Within r2SCAN meta-GGA, ordered CuAlTe<sub>1.5</sub>S<sub>0.5</sub> (C2) is found to have an ε<sub>∞</sub> of 8.07, a lowest zone-centre optical mode frequency of 65 cm-1 and a highest Γ-point phonon frequency including LO–TO splitting of 417 cm-1.
Within HSE06 hybrid DFT, Ba2NiWO6 (Fm-3m) is found to have an ε<sub>∞</sub> of 4.51, a lowest zone-centre optical mode frequency of 121 cm-1, a highest Γ-point phonon frequency including LO–TO splitting of 833 cm-1 and an average frequency of the IR-active modes of 198 cm-1.
Bi3In5S12 (P-1) was studied in HSE06 hybrid DFT, where its ε<sub>∞</sub> equals 8.32, its lowest zone-centre optical mode frequency equals 21 cm-1 and its highest Γ-point phonon frequency including LO–TO splitting equals 343 cm-1.
Within HSE06 hybrid DFT, Sr<sub>5</sub>W<sub>3</sub>O<sub>14</sub> (Cc) is found to have an ε<sub>∞</sub> of 3.84, a lowest zone-centre optical mode frequency of 43 cm-1 and a highest Γ-point phonon frequency including LO–TO splitting of 977 cm-1.